| Crystal | System | Method | Remark | ΔBE (Hf 4f, Fermi-referenced solid minus vacuum-referenced HfF4 gas) [eV] |
|---|---|---|---|---|
| TiN(001)/amorphous HfO2/TiN(001) with an excess of 5.2 O atoms nm⁻² | Hf atom (bonded to 7 O at 2.07 to 2.48 Å and 1 Cl at 2.76 Å; bonded to the added Cl; 3.4 Å into the amorphous HfO2 from the electrode's outer plane) at Cl on O's site (2.3 Å into the amorphous HfO2 from the electrode's outer plane) in a stack | r2SCAN ΔSCF | atoms' shifts narrowly missed their lab check; one small model of the interface; the stack has a lower, rebuilt form; a final state screened by an electron from the metal, up to 1 eV under the poorly screened one; the oxide's binding energies are probably too high | -8.23 |